DFT results

crystal & symmetry & system & method & remark & result \\
\hline
Ga2Ir3Pr & P6/mmm, hexagonal & partner: Cu(111) & a learned potential, on a structure that it relaxed and DFT didn't & - & W_ad on Cu(111) (MLIP energies and geometry, not DFT-relaxed) 2.88 J m-2; ratio of work of adhesion to work of cohesion for the interface with Cu(111) (relaxed and evaluated with a machine-learning interatomic potential, without DFT relaxation) 0.81 \\
PbF4(001) with a Pt(100) overlayer & - & - & r²SCAN+rVV10 & - & d_min (film–substrate) 2.09 Å; dipole potential step across the interface -2.76 eV \\
tetragonal BaTiO3(210) with a BeO(10-10) overlayer & - & - & r²SCAN+rVV10 & - & W_sep 1.64 J m-2; d_min (film–substrate) 1.60 Å; dipole potential step across the interface 0.665 eV \\
KNbO3(010)/rhombohedral BaTiO3(11-20) interface & - & - & r²SCAN+rVV10 with HSE06 band edges & - & E_v(film) - E_v(substrate) -0.151 eV; E_c(film) - E_c(substrate) -0.527 eV \\
HfPt in contact with HfSiO4 & - & - & r²SCAN & a learned potential made the glass & Φ_m of the separated electrode 3.56 eV; work of adhesion W_ad for rigid separation 2.42 J m-2 \\
CsF(100)/Ba2ZrO4(001) interface & - & - & r²SCAN+rVV10 with HSE06 band edges & - & E_v(film) - E_v(substrate) -2.80 eV; E_c(film) - E_c(substrate) -0.0639 eV \\
SnO2(110)/MgSe2(100) interface & - & - & r²SCAN+rVV10 with HSE06 band edges & - & E_v(film) - E_v(substrate) -2.35 eV; E_c(film) - E_c(substrate) -2.16 eV \\
ZrSeS/PtSeS heterobilayer & - & - & r²SCAN+rVV10 & - & binding energy between the layers 14.1 meV/Å²; separation between the two sheets 3.28 Å; interlayer dipole step -0.0139 eV \\
NaF(100) with a Ru(0001) overlayer & - & - & r²SCAN+rVV10 & this method failed a lab check: work of separation & W_sep 0.415 J m-2 \\
Ca4Sn3Ge & Pmm2 & - & GGA-PBEsol & - & E_form -0.68 eV per atom \\
Ru on InAlP2(110) & - & - & r²SCAN & - & γ_int 1.02 J m-2 \\
Fm-3m RbI(100) on P4/mmm Ca3BN3(110) & - & - & r²SCAN+rVV10 & - & W_sep 0.378 J m-2; d_min (film–substrate) 3.21 Å; dipole potential step across the interface -0.382 eV \\